ZrNiSi₂(001) slab (space group Cmcm), 3.8 Å slab | HISS | density of electronic states g(E) within roughly 0.2 eV on either side of the Fermi level: 0.360 states/eV per atom
HfV₂P(100) slab (space group Cmcm), 6.7 Å slab | DFT (PBEsol) | density of electronic states g(E) within roughly 0.2 eV on either side of the Fermi level: 0.990 states/eV per atom
Nb4Mo3Cr (space group P4/mmm), (110) surface, 11.2 Å film | SOGGA | density of electronic states g(E) within roughly 0.2 eV on either side of the Fermi level: 0.915 states/eV per atom
MgScZr₂(110) slab (space group Pmm2), 10.3 Å slab | DFT-LDA | density of electronic states g(E) within roughly 0.2 eV on either side of the Fermi level: 1.395 states/eV per atom
SrZrPt₂(110) slab (space group P4/mmm), 12.0 Å slab | r2SCAN+SOC | density of electronic states g(E) within roughly 0.2 eV on either side of the Fermi level: 0.615 states/eV per atom
MgY₂Ag(110) slab (space group P4/mmm), 13.0 Å slab | DFT (PBEsol) | density of electronic states g(E) within roughly 0.2 eV on either side of the Fermi level: 1.137 states/eV per atom
IrNi3CuAl5 (space group P4mm), (110) surface, 6.2 Å film | DFT (PBEsol) | density of electronic states g(E) within roughly 0.2 eV on either side of the Fermi level: 0.464 states/eV per atom
Ag4Cu (space group P4/mmm), (110) surface, 6.1 Å film | r2SCAN meta-GGA | density of electronic states g(E) within roughly 0.2 eV on either side of the Fermi level: 0.299 states/eV per atom
WTi₂VC₄(11-20) slab (space group R3m), 4.5 Å slab | HSE06 hybrid DFT | density of electronic states g(E) within roughly 0.2 eV on either side of the Fermi level: 0.317 states/eV per atom
Ti2VSi3 (space group Amm2) | DFT (PBEsol) | density of electronic states g(E) within roughly 0.2 eV on either side of the Fermi level: 0.660 states/eV per atom
ScPdP (space group P-62m) | r2SCAN+SOC | density of electronic states g(E) within roughly 0.2 eV on either side of the Fermi level: 0.146 states/eV per atom
LaPt(110) slab (space group Fm-3m), 16.8 Å slab | sX-LDA | density of electronic states g(E) within roughly 0.2 eV on either side of the Fermi level: 0.565 states/eV per atom
ZrGa₂(010) slab (space group Cmmm), 19.2 Å slab | r2SCAN meta-GGA | density of electronic states g(E) within roughly 0.2 eV on either side of the Fermi level: 0.356 states/eV per atom
TaSeTe (space group P3m1), free-standing 2D crystal, 4-layer | HSE06+D3(BJ) | density of electronic states g(E) within roughly 0.2 eV on either side of the Fermi level: 0.535 states/eV per atom
tungsten tetraboride (space group P6₃/mmc) | HSE06 hybrid DFT | density of electronic states g(E) within roughly 0.2 eV on either side of the Fermi level: 0.080 states/eV per atom
Mg₄AlSn(101) slab (space group P4/mmm), 11.6 Å slab | HSE06 hybrid DFT (remark: doubtful) | density of electronic states g(E) within roughly 0.2 eV on either side of the Fermi level: 0.310 states/eV per atom